First-principles data

Calculations on monoclinic La3Pt7Rh2 (C2/m) with hybrid DFT (HSE06) yield a density of states within about 0.4 eV of the Fermi level of 0.520 states/eV per atom. With DFT-PBEsol, we obtain for a neutral Al vacancy in CaAlF6 (Fm-3m) (32-atom cell) a density of states within about 0.4 eV of the Fermi level of 1.395 states/eV per atom. Calculations on a neutral bismuth vacancy in tetragonal BiSbU (P4/nmm) (periodic cell with 24 atoms) with DFT-PBEsol yield a density of states within about 0.4 eV of the Fermi level of 2.331 states/eV per atom, a net spin moment of the cell of 0.002 μB and a largest spin moment on one atom of 1.964 μB. With DFT-PBEsol, we obtain for a hafnium substitutional on ytterbium in tetragonal Au2Yb (I4/mmm) (1 out of 9) a density of states within about 0.4 eV of the Fermi level of 4.773 states/eV per atom. Calculations on rhombohedral GeTe17Ti9 (R3m) with optB88-vdW yield a density of states within about 0.4 eV of the Fermi level of 0.510 states/eV per atom. Calculations on monoclinic As2MoNb (Pc) with hybrid DFT (HSE06) yield a density of states within about 0.4 eV of the Fermi level of 0.396 states/eV per atom. With AM05, we obtain for a titanium substitutional on hafnium in hexagonal Al2CaCu4Hf (P-6m2) (1 out of 4) a density of states within about 0.4 eV of the Fermi level of 0.460 states/eV per atom. Calculations on neutral hydrogen at an interstitial site in tetragonal Au4Ba2GaGe3 (P-4m2) (periodic cell with 30 atoms) with rev-vdW-DF2 (remark: doubtful: the average over energy may be far from the value at the Fermi level itself, and can even change the other way) yield a density of states within about 0.4 eV of the Fermi level of 0.438 states/eV per atom.